Relaxed structures from a DFT study of the gas-phase protolysis Rh(CH2CHCH2)(CO)2 + CH3SH → Rh(CH3S)(CO)2 + CH3CHCH2

They can include metastable forms and fragments. Learned potentials proposed many of the starting structures.

The products' complex (6 C, 9 H, 2 O, 1 Rh and 1 S atoms, singlet), relaxed in ωB97X-D3(BJ):
19
pbc="F F F"
Rh 0.35 0.184 0.62
C 0.505 1.354 -2.352
H 0.073 1.53 -3.352
H 0.939 2.299 -1.994
C -0.574 0.845 -1.437
H -1.043 -0.1 -1.73
C -1.157 1.567 -0.429
H -0.846 2.597 -0.226
H -2.083 1.226 0.039
C 1.586 1.617 0.664
O 2.323 2.489 0.699
C 1.375 -0.877 1.78
O 1.988 -1.531 2.481
C -0.91 -2.858 1.626
H -1.756 -3.554 1.539
H -0.83 -2.545 2.677
H 0.004 -3.393 1.334
S -1.253 -1.461 0.528
H 1.309 0.612 -2.469
